Simulation summary

Task: estimate the HISS result for triclinic BaCaCuO₃ in No. 2.
Answer: electronic DOS in a window of about ±0.4 eV centered on the Fermi energy 0.083 states/eV per atom

Task: estimate the r2SCAN result for hexagonal MgCr₆P₄ in No. 187 (remark: doubtful: it relaxed to a cell whose proportions differ from the given one's by over 8%).
Answer: electronic DOS in a window of about ±0.4 eV centered on the Fermi energy 0.678 states/eV per atom, spin polarization near the Fermi level 17.74 % and maximum site-projected spin moment 2.000 μ_B

Q: What does rMS-RPBEl give for monoclinic Ga₆N₅Sb in No. 6?
A: The electronic DOS in a window of about ±0.4 eV centered on the Fermi energy is 0.113 states/eV per atom.

Task: estimate the HSE06 result for Ge at the Ga position (14-fold site) in cubic YRuGa₃ in No. 221 (1/18 substitution).
Answer: electronic DOS in a window of about ±0.4 eV centered on the Fermi energy 0.318 states/eV per atom